Within r2SCAN on HSE06 geometries, Cl on O's site next to Ga on Zr's site in monoclinic ZrO2 (space group P21/c) (charge -1, spin 1/2, on the O site with 3 Zr at a mean 2.09 Å, about C1 symmetry, nucleus: Zr with 7 O at 2.05 to 2.30 Å, 5.64 Å from the atom with the most spin) (remark: not checked against measurements; this charge is never the stable one) is found to have a ⁹¹Zr quadrupole coupling constant C_Q of -25.7 MHz.